Computed values

formula; space group; case; functional; remark; result
MgZrCoIn; F-43m; -; HSEsol; -; effective mass of electrons 1.01 m_0
trigonal ZrTe2 (zirconium ditelluride); P-3m1, no. 164; -; PET-OMAD-S (machine-learned potential); -; lowest ω_opt(Γ) (< 0 if imaginary) 102.2 1/cm
tetragonal NiPt5; P4/mmm, no. 123; -; RPA@PBEsol; doubtful: it includes the strain energy of another functional's geometry; heat of formation -0.05 eV per atom
tetragonal ScGa2Al2; I4/mmm, no. 139; -; r2SCAN-L; -; atomic volume 17.7 Å3/atom
tetragonal CoGe2 (cobalt digermanide); P42/mnm, no. 136; +3% biaxial strain in the (001) plane; GGA-PBEsol; -; "D(E) averaged from about 0.2 eV below to about 0.2 eV above EF 0.637 states/eV per atom; energy relative to the unstrained structure 18.17 meV atom⁻¹; half-trace of the in-plane stress tensor (compression negative) 5.447 GPa"
cubic ZnIr2Ge; Fm-3m, no. 225; -; TM; doubtful; mean carrier speed at the Fermi energy 3.583 10⁵ m/s
orthorhombic ScSiNO2; Imma, no. 74; -; r²SCAN; -; heat of formation -2.49 eV per atom
α-tantalum hemicarbide; P-3m1, no. 164; -; GGA-PBEsol; -; "C13 151.4 GPa; C33 522.4 GPa; C44 137.6 GPa; VRH Poisson's ratio 0.269; polycrystalline longitudinal sound velocity 5.571 km/s; polycrystalline transverse sound velocity 3.132 km/s"